Calculated properties

Within r²SCAN+rVV10 shifted to the HSE06 gap, PrGdH2Br4 (P-6m2, #187) is found to have a refractive index at 589 nm (across c) of 2.10 and a refractive index at 589 nm (along c) of 2.01. Li2CeMnS4 (Imma) was studied in r²SCAN shifted to the HSE06 gap, where its refractive index at 589 nm (along a) equals 2.80, its refractive index at 589 nm (along b) equals 2.48 and its refractive index at 589 nm (along c) equals 3.20.